DFT results

r2SCAN run on Ni4In2SnSb (Pm) finished: mean bond length between the Ni site and its 9 nearest neighbours = 2.676 angstrom